First-principles data

At the r2SCAN+rVV10 with HSE06 band edges level, a Tl-on-Cu antisite (Tl<sub>Cu</sub>) in orthorhombic CuSe<sub>3</sub>ThTl in Cmcm (remark: further charges may be stable) shows a luminescence band width at 300 K for capture of an electron by the defect with charge +2 of 0.39 eV. According to r2SCAN with HSE06 band edges, interstitial N (N<sub>i</sub>) in orthorhombic Be<sub>2</sub>N<sub>3</sub>P in Cmc2<sub>1</sub> has a luminescence band width at 300 K for capture of an electron by the defect with charge 0 of 0.79 eV. According to r2SCAN with HSE06 band edges, F on O's site in Ba3SrZn2W2O12 in R3m (site 9b at 0.17 0.83 0.58) (remark: further charges may be stable) has a full width at half maximum of the emission band at 300 K for hole capture at charge 0 of 0.68 eV. At the r2SCAN with HSE06 band edges level, a Ta-on-Li antisite (Ta<sub>Li</sub>) in rhombohedral Li<sub>7</sub>O<sub>6</sub>Ta in R3 (Wyckoff position 3a (0, 0, 0)) shows a full width at half maximum of the emission band at 300 K for hole capture at charge +3 of 0.76 eV.